r²SCAN with spin–orbit coupling run on rhombohedral Tl2PbP2O7 (R32, rhombohedral) finished: Eg (r2SCAN+SOC) = 2.76 eV
r²SCAN with spin–orbit coupling run on RbBiCr4O14 (P21/c) finished: Eg (r2SCAN+SOC) = 2.39 eV
r²SCAN with spin–orbit coupling run on C4H14I6N2Pb (P21/c) finished: Eg (r2SCAN+SOC) = 1.71 eV
r²SCAN with spin–orbit coupling run on rhombohedral thallium cadmium trifluoride (R3c, rhombohedral) finished: Eg (r2SCAN+SOC) = 4.24 eV